{"compound": "MnFeGe4", "space_group": "Cm", "method": "r²SCAN", "crystallographic density D_x [g/cm3]": 7.15, "cohesive energy [eV atom⁻¹]": 3.67, "density of states at the Fermi level [per eV per atom]": 0.445}
{"compound": "cubic FrCsTe", "space_group": "No. 216", "method": "r2SCAN+rVV10", "crystallographic density D_x [g/cm3]": 4.51, "energy above the convex hull of competing phases [meV per atom]": 34}
{"compound": "TaFeAs4", "space_group": "Cm", "method": "GGA-PBE", "crystallographic density D_x [g/cm3]": 8.73, "energy above the convex hull of competing phases [meV per atom]": 173, "cohesive energy [eV atom⁻¹]": 4.35, "density of states at the Fermi level [per eV per atom]": 0.25}
{"compound": "tetragonal YFeSi", "space_group": "No. 129", "method": "GGA-PBE", "crystallographic density D_x [g/cm3]": 5.40, "energy above the convex hull of competing phases [meV per atom]": -35, "cohesive energy [eV atom⁻¹]": 5.20, "density of states at the Fermi level [per eV per atom]": 0.92}
{"compound": "hexagonal NaHgAs", "space_group": "No. 186", "method": "r²SCAN", "crystallographic density D_x [g/cm3]": 7.34, "energy above the convex hull of competing phases [meV per atom]": 2, "cohesive energy [eV atom⁻¹]": 1.81, "density of states at the Fermi level [per eV per atom]": 0.03}
{"compound": "monoclinic O2H5Br", "space_group": "No. 12", "method": "r2SCAN+rVV10", "crystallographic density D_x [g/cm3]": 2.31, "cohesive energy [eV atom⁻¹]": 3.28, "expt.": "O2H5Br (solid, P21/c): density 2.11 g/cm³ (258 K)"}
{"compound": "rhombohedral Na3AgTe2", "space_group": "No. 167", "method": "r²SCAN", "crystallographic density D_x [g/cm3]": 3.80, "energy above the convex hull of competing phases [meV per atom]": 49, "cohesive energy [eV atom⁻¹]": 2.62}
{"compound": "orthorhombic TaOsSi", "space_group": "No. 62", "method": "GGA-PBE", "crystallographic density D_x [g/cm3]": 14.71, "energy above the convex hull of competing phases [meV per atom]": -126, "cohesive energy [eV atom⁻¹]": 7.59, "density of states at the Fermi level [per eV per atom]": 0.63}
{"compound": "B2 VRu", "space_group": "No. 221", "method": "r²SCAN", "crystallographic density D_x [g/cm3]": 9.38, "cohesive energy [eV atom⁻¹]": 5.80, "density of states at the Fermi level [per eV per atom]": 0.97}
{"compound": "rhombohedral PdBi", "space_group": "No. 166", "method": "GGA-PBE", "crystallographic density D_x [g/cm3]": 10.61, "energy above the convex hull of competing phases [meV per atom]": 196, "cohesive energy [eV atom⁻¹]": 3.23, "density of states at the Fermi level [per eV per atom]": 0.56, "expt.": "PdBi (sobolevskite, P63/mmc): density 11.88 g/cm³ (X-ray density)"}
{"compound": "tetragonal Eu2OsH6", "space_group": "No. 139", "method": "r²SCAN", "crystallographic density D_x [g/cm3]": 6.87, "energy above the convex hull of competing phases [meV per atom]": 147, "cohesive energy [eV atom⁻¹]": 3.47, "density of states at the Fermi level [per eV per atom]": 0.08}
{"compound": "tetragonal Mn2Ni4CuAl", "space_group": "No. 139", "method": "r²SCAN", "crystallographic density D_x [g/cm3]": 7.68, "cohesive energy [eV atom⁻¹]": 4.37, "density of states at the Fermi level [per eV per atom]": 0.241}
{"compound": "MgS2O7", "space_group": "P-1", "method": "r²SCAN", "crystallographic density D_x [g/cm3]": 2.50, "energy above the convex hull of competing phases [meV per atom]": 8, "cohesive energy [eV atom⁻¹]": 4.53}
{"compound": "layered perovskite LiLaTiO4", "method": "r²SCAN", "crystallographic density D_x [g/cm3]": 4.98, "energy above the convex hull of competing phases [meV per atom]": 23, "cohesive energy [eV atom⁻¹]": 6.39}
{"compound": "trigonal TlI2", "space_group": "No. 164", "method": "r2SCAN+rVV10", "crystallographic density D_x [g/cm3]": 6.56, "cohesive energy [eV atom⁻¹]": 2.13, "density of states at the Fermi level [per eV per atom]": 0.832}
{"compound": "Au2MnAl", "space_group": "P4/mmm", "method": "r²SCAN", "crystallographic density D_x [g/cm3]": 12.18, "energy above the convex hull of competing phases [meV per atom]": 41, "cohesive energy [eV atom⁻¹]": 3.75, "density of states at the Fermi level [per eV per atom]": 0.34}
{"compound": "cubic thallic bromide (TlBr3)", "space_group": "No. 214", "method": "r2SCAN+rVV10", "crystallographic density D_x [g/cm3]": 4.29, "energy above the convex hull of competing phases [meV per atom]": 48, "cohesive energy [eV atom⁻¹]": 2.23}
{"compound": "monoclinic Na2PdO3", "space_group": "No. 12", "method": "GGA-PBE", "crystallographic density D_x [g/cm3]": 4.81, "cohesive energy [eV atom⁻¹]": 3.62, "expt.": "Na2PdO3 (hexagonal, α-NaFeO2 type, R-3m): density 4.92 g/cm³ (X-ray density, X-ray diffraction)"}
{"compound": "MgBe2Nb2S6", "space_group": "Pm", "method": "r²SCAN", "crystallographic density D_x [g/cm3]": 3.78, "energy above the convex hull of competing phases [meV per atom]": 18, "cohesive energy [eV atom⁻¹]": 4.97}
{"compound": "tetragonal BaHgGeTe4", "space_group": "No. 82", "method": "r2SCAN+rVV10", "crystallographic density D_x [g/cm3]": 6.06, "cohesive energy [eV atom⁻¹]": 3.11}
{"compound": "NaSbO3", "space_group": "C2/m", "method": "optB86b-vdW", "crystallographic density D_x [g/cm3]": 4.62, "expt.": "NaSbO3 (R-3): density 4.8 g/cm³ (powder, commercial grade, about 95% pure)"}
{"compound": "CoF4", "space_group": "P2/c", "method": "r2SCAN+U", "crystallographic density D_x [g/cm3]": 3.72, "energy above the convex hull of competing phases [meV per atom]": 38}
{"compound": "cubic Li7P5", "space_group": "No. 215", "method": "LAK", "crystallographic density D_x [g/cm3]": 1.75, "energy above the convex hull of competing phases [meV per atom]": 67}
{"compound": "rhombohedral Li6Al", "space_group": "No. 166", "method": "GGA-PBE", "crystallographic density D_x [g/cm3]": 0.90, "energy above the convex hull of competing phases [meV per atom]": 15, "cohesive energy [eV atom⁻¹]": 1.93, "density of states at the Fermi level [per eV per atom]": 0.46}